Crystal  Case  Theory  Remark  E_c − ε(-/+) [eV]
Cl_O in a-InGaZnO₄  at an O position whose bonds measured 1.83 and 1.85 Å to Ga and 1.96 Å to Zn before the defect was introduced  DD-PBE0  a learned potential made the glass; not checked against measurements; one site in one model; the ion has left its site, so it's more like an interstitial near a neutral vacancy  -0.39